First-principles data

Within PW6B95-D3(BJ)//ωB97X-D3(BJ), the gas-phase protolysis Sc(Me-amd)Cp2 + N2H4 → Sc(Me-amd)(NH2NH)Cp + CpH (Me-amd: N,N'-dimethylacetamidinate) (remark: the same calculation in ωB97M-V missed its lab check on activation energies) is found to have a Δ‡H at 298 K (singlet PES, referenced to separated reactants) of 93.3 kJ/mol. Within r²SCAN+rVV10, the band of the rock of CH3 bonded to C (mixed with the rock of CH3 bonded to N; the higher in wavenumber of 2 such; one mode per cell) at the reacting site after the step N-H* + Hf(NEtMe)4 → N-Hf(NEtMe)3* + HNEtMe on (0001) surface of β-Si₃N₄ bearing 6.0 NH₂ and 6.0 NH per square nanometer (1.5 nm² cell) (remark: not checked against measurements; the product may have lower forms) is found to have an infrared intensity per cell for polarization perpendicular to the surface of 0.0 km/mol.